DFT results

| Formula | Symmetry | Case | Method | HSE06 adsorption energy of O [eV] |
|---|---|---|---|---|
| RhAsSe | Pbca | (001) surface | the study of adsorption in HSE06 (starting from r²SCAN+rVV10's structures) | 2.12 |